Task: estimate the WC result for trigonal B2SbAs (#156) (remark: doubtful: it includes the strain energy of another functional's geometry).
Answer: configurational energy relative to the ordered Cm structure containing 44% unlike pairs 10.14 meV atom⁻¹

Task: estimate the r2SCAN meta-GGA result for monoclinic AlGa2P3 (#8) (Cm ordered phase, 39% dissimilar pairs).
Answer: configurational energy relative to the ordered Cm structure containing 44% unlike pairs -0.424 meV atom⁻¹

Task: estimate the DFT (PBEsol) result for triclinic Hg2Ba4AsP3 (#1) (Cm ordered phase, 31% dissimilar pairs) (remark: doubtful: it relaxed to a cell whose proportions differ from the given one's by over 8%).
Answer: configurational energy relative to the ordered Cm structure containing 44% unlike pairs 7.932 meV atom⁻¹